{"formula": "Ca2SnS3", "sg": "P-3m1", "xc": "DFT-PBEsol", "orientationally averaged effective hole mass (harmonic average) [m_e]": 0.405, "modulus of rigidity (Hill average) [GPa]": 36.82, "VRH Young's modulus [GPa]": 92.05, "elastic stiffness coefficient c11 [GPa]": 104.4, "elastic stiffness coefficient c12 [GPa]": 31.86}
{"formula": "MgLuNO", "sg": "P4/mmm", "xc": "DFT-r2SCAN", "orientationally averaged effective hole mass (harmonic average) [m_e]": 0.304, "modulus of rigidity (Hill average) [GPa]": 134.3, "VRH Young's modulus [GPa]": 320.0, "elastic stiffness coefficient c11 [GPa]": 336.9, "elastic stiffness coefficient c12 [GPa]": 64.17}
{"formula": "KNaZn2P2", "sg": "P-3m1", "xc": "MN15-L", "orientationally averaged effective hole mass (harmonic average) [m_e]": 0.259}
{"formula": "KYTe2", "sg": "P-3m1", "xc": "DFT-PBEsol", "orientationally averaged effective hole mass (harmonic average) [m_e]": 0.310, "modulus of rigidity (Hill average) [GPa]": 17.49, "VRH Young's modulus [GPa]": 43.97, "elastic stiffness coefficient c11 [GPa]": 54.40, "elastic stiffness coefficient c12 [GPa]": 20.58}
{"formula": "Ca2TiSnO6", "sg": "Fm-3m", "xc": "MS2", "remark": "doubtful", "orientationally averaged effective hole mass (harmonic average) [m_e]": 1.127}
{"formula": "Pb4HgS5", "sg": "I4", "xc": "DFT-r2SCAN", "orientationally averaged effective hole mass (harmonic average) [m_e]": 0.338}
{"formula": "ZrSn2C3", "sg": "Imm2", "xc": "DFT-r2SCAN", "orientationally averaged effective hole mass (harmonic average) [m_e]": 0.582}
{"formula": "Ba2MgS2Cl2", "sg": "I4/mmm", "xc": "MS1", "orientationally averaged effective hole mass (harmonic average) [m_e]": 0.829}
{"formula": "MgCd2ZnS4", "sg": "Pm", "xc": "DFT (LDA)", "orientationally averaged effective hole mass (harmonic average) [m_e]": 0.467}
{"formula": "Cd6S5Se", "sg": "C222", "xc": "DFT-r2SCAN", "orientationally averaged effective hole mass (harmonic average) [m_e]": 0.331}
{"formula": "WMo2S5Se", "sg": "P3m1", "xc": "DFT-r2SCAN", "orientationally averaged effective hole mass (harmonic average) [m_e]": 0.853}
{"formula": "Sc2In2AlN5", "sg": "R-3m", "xc": "LMBJ", "orientationally averaged effective hole mass (harmonic average) [m_e]": 0.749}